Calculated properties

Compound; Space group; System; Functional; Remark; Isotropic ¹⁹⁷Au hyperfine coupling a [MHz]; Axial ¹⁹⁷Au hyperfine coupling b (A∥ = a + 2b) [MHz]
ordered Hf0.5Zr0.5O2; Pc; Au substituting for Hf, polar orthorhombic phase, Hf and Zr in alternate (001) planes, charge -2, spin 1/2, about C1 symmetry, nucleus: Au with 4 O at 2.09 to 2.24 Å, part of the defect and with the most spin; PBEsol on HSE06 geometries; "transition-metal guests' couplings missed their lab check; the orbital term is left out, and may be large"; -122; -22.8